First-principles data

Formula & Symmetry & Case & Functional & Remark & Result \\
\hline
β-gallium sesquioxide & - & pair made of H at an interstitial site and a substitutional Mg impurity at the Ga site (Hᵢ–Mg_Ga), q = +1, S = 1/2, 6-fold coordinated Ga site with a mean O–Ga distance of 2.00 Å, approximate C1 symmetry & DFT-HSE06 & - & integrated spin density summed over all Ga sites -0.01 electrons; integrated spin density summed over all H sites 0.00 electrons; integrated spin density summed over all Mg sites 0.00 electrons; integrated spin density summed over all O sites 1.02 electrons \\
Zr2Al3 & Fdd2 & r2SCAN structure, axes c < a < b & r²SCAN with spin–orbit coupling & - & average Fermi velocity 4.07 ×10⁵ m/s \\
wurtzite InN & P63mc & O on N's site, charge +1, no free-carrier scattering, 1e20 defects/cm³ & PBEsol (partly with r²SCAN force constants) + T-matrix and Boltzmann transport & the same calculation in r2SCAN missed its lab check on dopants that give free carriers; the defect's scattering is probably a little low; the host's gap nearly or wholly closes in this functional & mean defect scattering rate of 0.5 THz phonons 0.0015 ns⁻¹; mean defect scattering rate of 1 THz phonons 0.033 ns⁻¹; mean defect scattering rate of 1.5 THz phonons 0.22 ns⁻¹; mean defect scattering rate of 2 THz phonons 1.1 ns⁻¹; mean defect scattering rate of 3 THz phonons 8.2 ns⁻¹; mean defect scattering rate of 4 THz phonons 6.1 ns⁻¹ \\
wet-etch step in which aqueous F⁻ breaks the Ge-O bond of GeF₃-OSiH₃ (cluster model for SiGe oxide) & - & 3 additional explicit water molecules, 1 M etchant, associative mechanism & ωB97M-V/C-PCM//B3LYP-D4 & this method missed its lab check; no saddle was found, so a constrained structure stands in for it; in ωB97M-V/SMD it lies below a neighboring minimum, so is no barrier from that side & activation free energy ΔG‡ from the isolated reactants to TS1 at 25 °C (H transfer with formation of the Ge-O bond) 42.6 kJ/mol \\
gaseous nOctSH⁻ & - & doublet, in loosely held pieces, anion of: 1-octanethiol & ωB97X-D3(BJ) & the ion is at best metastable & minimum internuclear distance r_min(C–H) 1.096 Å; shortest C-C distance 1.491 Å; minimum internuclear distance r_min(S–H) 1.345 Å \\
gas-phase dissociation Ru(EtCp)Me⁻ → Ru(EtCp)⁻ + CH3 & - & - & ωB97M-V//ωB97X-D3(BJ) & not checked against measurements; a ground state's spin is unsure & dissociation energy at 0 K 2.97 eV \\
gas-phase reaction GeH2(OMe2) → GeH2 + Me2O & - & - & CCSD(T)//PBE0-D3(BJ) & not checked against measurements & BDE_298 68.9 kJ/mol \\
zinc-blende carborundum & - & substitutional Sr impurity at the C site (Sr_C) & DFT-HSE06 & not converged with the cell's size & (2+/1+) charge transition level above the VBM 1.54 eV; (2+/1+) charge transition level below the CBM 0.69 eV \\
gas-phase dissociation SiHMe2 → SiHMe + CH3 & - & - & CCSD(T)//ωB97X-D3(BJ) & not checked against measurements & bond cleavage energy at 0 K 2.69 eV \\
Si(100)-(2×1), with one Cl on each dimer atom & - & etch step (*Si)2(*SiCl)SiCl + NH3(g) → (*Si)2(*SiCl)Si(NH2) + HCl(g) (NH3 replacing Cl), 1.18 nm² cell & HSE06-D3(BJ)//r²SCAN+rVV10 & not checked against measurements & E_ads = E(surface + reactant) − E(surface) − E(reactant) -0.11 eV; reaction energy from separated reactants to separated products 0.42 eV; ΔE (separated reactants → adsorbed products) 0.23 eV; desorption energy of the gas-phase product 0.19 eV \\
gaseous W(iPr)F5⁻ & - & doublet, anion of: pentafluoro(isopropyl)tungsten & ωB97X-D3(BJ) & - & Hirshfeld charge q(W) 0.68 e; Hirshfeld (stockholder) charge of the propan-2-yl group -0.34 e; least positive fluorine partial atomic charge (Hirshfeld) -0.33 e; most positive F net atomic charge by Hirshfeld partitioning -0.22 e; unpaired spin population on tungsten from Hirshfeld analysis 0.80; Hirshfeld spin population on the isopropyl ligand 0.03 \\
gas-phase CO elimination from PtCl₂(CO)₂⁻ yielding PtCl₂(CO)⁻ & - & - & ωB97M-V//ωB97X-D3(BJ) & not checked against measurements & dissociation energy at 0 K 0.33 eV \\
amorphous In-Ga-Zn-O (In:Ga:Zn = 1:1:2) & - & O atom (bonded to 1 In, 1 Ga and 2 Zn; 3.42 Å from the defect) at an O vacancy (charge +2; the missing O was bonded to 1 In and 3 Zn; nearest metals Zn at 2.0 Å, Zn at 2.0 Å, Zn at 2.3 Å, In at 2.4 Å and In at 3.3 Å) & DFT-r2SCAN & not checked against measurements; a learned potential made the glass; includes a lasting rearrangement of the glass; without the cell's charged background, about 0.2 eV higher per unit of positive charge; with the core hole its sign may differ & initial-state O 1s binding energy relative to the average for oxygen in the defect-free film 0.50 eV; O 1s BE shift (initial state only, same atom, defective minus pristine) 0.42 eV \\
CCHCHCO* → CHCHC* + CO* on Ru(0001) & - & - & RPBE//rev-vdW-DF2 & the saddle is mainly another motion than the bond's breaking & forward activation barrier from the adsorbed reactant 0.60 eV \\
CH₃O* on Al/Ir-terminated IrAl(110) & - & surface cell area 1.02 nm² & RPBE//rev-vdW-DF2 & not checked against measurements; the surface itself rearranges & E_f/adsorbate (mean) at 6.8 per nm², gas references CH₄, H₂O and H₂ 1.29 eV; E_f/adsorbate (mean) at 7.8 per nm², gas references CH₄, H₂O and H₂ 1.35 eV; E_f/adsorbate (mean) at 8.8 per nm², gas references CH₄, H₂O and H₂ 1.35 eV; E_f/adsorbate (mean) at 9.8 per nm², gas references CH₄, H₂O and H₂ 1.57 eV; E_f/adsorbate (mean) at 11.7 per nm², gas references CH₄, H₂O and H₂ 1.77 eV \\
clean (110) facet of Mo & - & reaction [C8H17S]* + Mo(CO)6 → [C8H17S]Mo(CO)5* + CO at a full inhibitor layer of 1-octanethiol (bound by OctSH → C8H17S* + ½ H2; 5.9 per nm²), less one molecule per cell,, 1.54 nm² supercell & rev-vdW-DF2//r²SCAN+rVV10 & not checked against measurements; a structure isn't fully relaxed; from a constrained structure, not a true saddle; the reference layer relaxed to a lower form & saddle-point energy relative to the isolated reactants 2.94 eV; reaction barrier from the adsorbed state 3.19 eV \\
β-Si3N4(0001) with 6.0 NH2 and 6.0 NH per nm² & - & surface N atom (bonded to H and Si, and to Hf of the adsorbate; accepting an H bond from N, donating an H bond to N; 0.1 Å above the adsorbate-free surface's top heavy atom) beside the adsorbed product of the step N-Hf(C5H5)(NMe2)2* + N2H4 → N-Hf(C5H5)(NMe2)(NHNH2)* + HNMe2 (earlier: HfCp(NMe2)3 binds at N-H and loses NMe2 as HNMe2), coverage 0.67 per nm² & r²SCAN ΔSCF on r²SCAN+rVV10 geometries & its lab check passed, but had no case like this; the product may have lower forms & E_B(N 1s) (adsorbate-free surface E_vac = 0, calibrated to one experimental line) 400.34 eV; N 1s binding energy shift relative to the substrate peak -0.08 eV; ΔBE_initial(N 1s) vs. substrate peak -0.06 eV; final-state term of ΔE_B(N 1s) relative to the substrate peak -0.02 eV \\
the gas-phase ion-pair formation e⁻ + Te(NMe2)(OH) → Te(OH)⁻ + NMe2⁺ + e⁻ & - & - & ωB97M-V//ωB97X-D3(BJ) & not checked against measurements; a ground state's spin is unsure; the ion is taken intact, though it has a lower isomer & 0 K thermochemical threshold energy 8.98 eV \\
trinickel silicide (Ni₃Si) & Pm-3m, cubic & V_Si–O complex, Si vacancy creation plus O insertion beside 4 Ni, chemical potentials set by O₂ gas and pure silicon & DFT-r2SCAN & not checked against measurements & dissolution energy neglecting zero-point vibrations 3.27 eV; dissolution energy including zero-point vibrational energy 3.29 eV \\
amorphous InGaZnO₄ cooled from the melt at 3 K/ps & - & In atom (neighbours O at 2.09, 2.09, 2.13, 2.14 and 2.21 Å; nearest metal Ga at 3.04 Å; 5.07 Å from the defect) at an O vacancy (charge +1; the missing O was bonded to 3 In and 1 Zn; nearest metals In at 2.1 Å, Zn at 2.2 Å, In at 2.6 Å, In at 3.1 Å and In at 3.3 Å) & LAK on r²SCAN geometries & not checked against measurements; a learned potential made the glass; it may ionize in a larger cell; the isotropic part lacks core polarization; this form is never the stable one in HSE06 & isotropic hyperfine parameter a for In-115 256 MHz; principal value of A(¹¹⁵In) with the smallest magnitude 253 MHz; intermediate-magnitude principal value of the ¹¹⁵In hyperfine tensor 254 MHz; largest-magnitude eigenvalue of the In-115 hyperfine matrix 263 MHz \\
amorphous WO₃ slab with a surface OH density of 4.1 per nm², modeling the native oxide on tungsten & - & reaction O-H* + Mo(NtBu)2(NMe2)2 → O-Mo(NtBu)2(NMe2)* + HNMe2 (Mo(NtBu)2(NMe2)2 = bis(tert-butylimido)bis(dimethylamido)molybdenum), 1.46 nm² supercell & optB88-vdW//r²SCAN+rVV10 & not checked against measurements; one patch of a glass that a learned potential made; other bonds change too; the product isn't quite the equation's & reaction energy from the separated reactants to the separated products -1.80 eV \\
Sb on Ga's site in free-standing monolayer GaSe & - & - & r²SCAN+rVV10 & such values missed their lab check & (0/1-) charge transition level above the VBM 2.06 eV; (0/1-) charge transition level below the CBM 0.53 eV; (0/-1) charge transition level relative to the vacuum level -4.03 eV; (1-/2-) charge transition level above the VBM 2.83 eV; (1-/2-) charge transition level below the CBM -0.24 eV; (-1/-2) charge transition level relative to the vacuum level -3.25 eV \\
hydroxylated monoclinic HfO₂(-111) surface (2.3 terminal OH/nm², 2.3 bridging OH/nm²) & - & surface Hf atom (bonded to 6 O, and to Cl of the adsorbate; 1.8 Å below the adsorbate-free surface's top heavy atom) beside intact adsorbed AlMe2Cl, adsorbate coverage of 0.76 per nm² & r²SCAN on r²SCAN+rVV10 geometries & - & net Bader charge of the hafnium atom in the ground state 2.65 e; Bader charge of Hf with the core hole (hole charge included) 2.78 e \\
boron nitride (BN) & F-43m, cubic & substitutional Ta impurity at the B site (Ta_B) & G0W0 from r²SCAN + r²SCAN relaxation energies & spin-orbit coupling matters here, and is left out; less sure for a partly filled d or f shell; the host's gap may be too narrow; not converged with the cell's size; not checked against measurements & (2+/1+) charge transition level above the VBM 2.85 eV \\
intact Hf–O bond near the amorphous HfO₂/amorphous InGaZnO₄ interface & - & 1.5 Å into the amorphous HfO2 from interface 2, total charge 0, reaction: Hf-O + H2 → Hf-H + H-O & r²SCAN+rVV10 + transition-state theory with a kT/h prefactor & one path at one site in one model; more than one step, with one saddle converged; not checked against measurements & lg(k_f/s⁻¹), ZPE-corrected, at 125 °C 2.2; lg(k_f/s⁻¹), ZPE-corrected, at 400 °C 6.8; log10 of the backward rate constant in s⁻¹, including ZPE correction, at 125 °C 8.6; log10 of the backward rate constant in s⁻¹, including ZPE correction, at 400 °C 10.6 \\
unsupported (101) slab of rutile TiO₂ (space group P42/mnm) containing 6 cation layers & - & 5 adsorbed H₂O per face in a 2×1 cell (50 Å²) & r²SCAN on r²SCAN+rVV10 geometries & not checked against measurements; these methods wrongly put other TiO2 phases below rutile & E − E(bulk P42/mnm rutile + free H₂O) at 0 K -138.0 meV per cation \\
α-cristobalite SiO₂(101) surface with 4.9 single silanols/nm² & - & etch step (*O)3Zr(OH) + HF(g) + H2O(g) → (*O)3ZrF + H2O(g) + H2O(g) (HF replacing OH, with H2O as the proton's relay; Zr in place of the reacting Si atom), 1.63 nm² surface cell & RPBE//r²SCAN+rVV10 & not checked against measurements & reaction energy from separated reactants to separated products -0.69 eV; ΔE (separated reactants → adsorbed products) -1.28 eV; total desorption energy of the two gaseous products 0.59 eV \\
gaseous P(vinyl) & - & name: vinylphosphorus & binary-encounter-Bethe (BEB) theory on Hartree-Fock orbitals with an ωB97M-V threshold & not checked against measurements & total electron-impact ionization cross section at 70 eV 8.50 Å²; total electron-impact ionization cross section at 100 eV 8.04 Å²; total electron-impact ionization cross section at 200 eV 6.13 Å²; total electron-impact ionization cross section at 500 eV 3.48 Å²; total electron-impact ionization cross section at 1000 eV 2.08 Å² \\
gas-phase dissociative ionization e⁻ + TaCpCl4 → TaCpCl3⁺ + Cl + 2 e⁻ & - & - & PBE0-D3(BJ)//ωB97X-D3(BJ) & not checked against measurements & 0 K thermochemical threshold energy 9.65 eV \\
gas-phase reaction Pd(allyl)(hfac) → Pd(allyl) + hfac & - & hfac: hexafluoroacetylacetonato & CCSD(T)//PBE0-D3(BJ) & not checked against measurements & BDE_298 440.9 kJ/mol \\
wurtzite ZnO & P63mc & interstitial Cu, charge +1, no free-carrier scattering, averaged over directions & r²SCAN + T-matrix and Boltzmann transport & this method missed its lab check on dopants that give free carriers; the defect's scattering is probably a little low & threshold defect concentration (10% decrease in lattice thermal conductivity κ_lat, 300 K) 7.9e+18 cm⁻³; threshold defect concentration (50% decrease in lattice thermal conductivity κ_lat, 300 K) 1.4e+20 cm⁻³ \\
isolated Ru(ads) at step B (triangular microfacet) of Pt(111) & - & - & DFT-PBEsol & - & d_NN(Pt) at the step foot 2.53 Å; Bader partial charge at the base of the step 0.45 e; magnitude of the Hirshfeld spin moment at the step's foot 2.06 μ_B \\